{"formula": "tetragonal HfTiIr2Cu2Ga2", "sg": "P-4m2", "xc": "SG4", "computed bandgap [eV]": 0.00}